Computed values

Pb3ZrTi2O9 in P4mm (+2.25% biaxial strain in the (001) plane, other dimensions held) was studied in PBE+U, where its calculated minimum direct band gap equals 2.990 eV.
Within PBEsol, VNbSi4 in C2/m is found to have an enthalpy of formation of -0.52 eV/atom.
PbZrO3 in I4/m was studied in r²SCAN, where its directionally averaged hole effective mass (harmonic mean) equals 1.129 mₑ.
Within PBE, Li2MgSb2O7 in I4/mmm (under 6 GPa pressure) is found to have a CBM effective mass of 0.39 mₑ.
Within PBEsol, Hf2GeSiO8 in I-4 (+2.4% equibiaxial strain in (110)) is found to have a lattice constant c of 10.65 Å, a density of 7.952 g/cm3, a mean distance to the closest neighbouring atom of 1.790 Å, a shortest Ge–neighbor distance in the first coordination shell of 1.779 Å, a longest center-to-vertex distance in the Ge coordination polyhedron of 1.789 Å and a strain component in the direction normal to (110) of -1.838 %.
MgZn4S4Se in R3m was studied in PBEsol, where its frequency of the lowest Γ-point optical mode (negative values denote imaginary frequencies) equals 39.17 1/cm.
Within PBEsol, La2O3 in P6/mmm (+2% biaxial strain in (0001), no Poisson relaxation) is found to have a frequency of the lowest Γ-point optical mode (negative values denote imaginary frequencies) of 58.90 1/cm, a ⟨ε∞⟩ of 3.691 and a zero-frequency electronic refractive index (directional average) of 1.921. Measurements on unstrained La2O3 (P-3m1) find an electronic permittivity of 4 (refractive index squared). Measurements on unstrained La2O3 (phase not stated) find a refractive index of 1.88 (at 525 nm, approximate, for 500-550 nm).
Within PBE, Tm2Ni12P7 in P-6 is found to have a volume of 12.2 Å³ per atom.
Within r²SCAN, ZrSiC2 in P63mc is found to have a calculated minimum direct band gap of 1.000 eV.
Within MACE-MPA-0 (machine-learned potential), β-Cu2HgI4 in I-42m (+2.4% biaxial strain in (100), no Poisson relaxation) is found to have a ΔE vs. the undeformed cell of 4.083 meV atom⁻¹ and a half-trace of the in-plane stress tensor (compression negative) of 0.744 GPa.
CaSrNb2O6 in P4/mmm was studied in PBEsol, where its volume equals 12.8 Å³ per atom.
AlBN2 in P-6m2 (under 0.5 GPa pressure) was studied in MACE-MPA-0+D3(BJ) (machine-learned potential), where its volume equals 11.2 Å³ per atom.